Calculated properties

## 23.5B2O3·42CaO·34.6SiO2 glass
r2SCAN with HSE06's shift results
remark: a learned potential made the glass
theoretical Tauc band gap: 6.74 eV
n(633 nm): 1.615

## amorphous Ti55Hf27Al18 oxide
r²SCAN results
remark: a learned potential made the glass
low-frequency dielectric constant: 21.0

## amorphous Ge50Sb13Ga6S31
r2SCAN with HSE06's shift results
remark: a learned potential made the glass
n(1550 nm): 4.082

## Ge49Sb20S31 glass
r2SCAN with HSE06's shift results
remark: a learned potential made the glass; this method failed a lab check: Tauc gap, between like materials
theoretical Tauc band gap: 0.319 eV

## amorphous Si oxynitride with 14% N
r2SCAN+rVV10 results
remark: a learned potential made the glass
density ρ: 2.366 g/cc
Young modulus: 93.5 GPa
mean cationic coordination number ⟨CN⟩: 3.99
mean bond length: 1.643 Å
formation energy: -2.64 eV atom⁻¹

## amorphous Hf46Ta38Lu16 oxide
r2SCAN with HSE06's shift results
remark: a learned potential made the glass
theoretical Tauc band gap: 4.93 eV
n(633 nm): 2.086

## amorphous Sb32Ga18Te50
r²SCAN results
remark: a learned potential made the glass
low-frequency dielectric constant: 29.9

## amorphous Si20As15S65
r2SCAN+D3 results
remark: a learned potential made the glass
theoretical electronic band gap ignoring tail states: 2.75 eV

## 24.8Al2O3·33.6ZrO2·32.2SiO2·9.4B2O3 glass
r2SCAN+rVV10 results
remark: a learned potential made the glass
density ρ: 3.306 g/cc
Young modulus: 93.3 GPa
mean cationic coordination number ⟨CN⟩: 4.55
mean bond length: 1.833 Å
formation energy: -3.14 eV atom⁻¹

## Si0.74B0.15La0.11O1.654N0.144 glass
r2SCAN+rVV10 results
remark: a learned potential made the glass
density ρ: 2.794 g/cc
Young modulus: 70.9 GPa
mean cationic coordination number ⟨CN⟩: 4.10
mean bond length: 1.754 Å
formation energy: -2.81 eV atom⁻¹

## 71SiO2·17.4Al2O3·11.6Y2O3 glass
HSE06 results
remark: a learned potential made the glass
theoretical band gap Eg including band-tail states: 5.56 eV

## Ge7Sb18Te25Se50 glass
r2SCAN with HSE06's shift results
remark: a learned potential made the glass
n(1550 nm): 3.469

## amorphous La62Ti26Sr12 oxide
r2SCAN with HSE06's shift results
remark: a learned potential made the glass
theoretical Tauc band gap: 4.76 eV
n(633 nm): 2.071

## Si0.54Mg0.46O0.802N0.492 glass
r2SCAN+rVV10 results
remark: a learned potential made the glass
density ρ: 2.894 g/cc
Young modulus: 144 GPa
mean cationic coordination number ⟨CN⟩: 4.38
mean bond length: 1.880 Å
formation energy: -2.25 eV atom⁻¹

## amorphous Si50La29Ti21 oxide
r2SCAN with HSE06's shift results
remark: a learned potential made the glass
theoretical Tauc band gap: 4.59 eV
n(633 nm): 1.824

## Ge24As46Se30 glass
r²SCAN results
remark: a learned potential made the glass
low-frequency dielectric constant: 14.2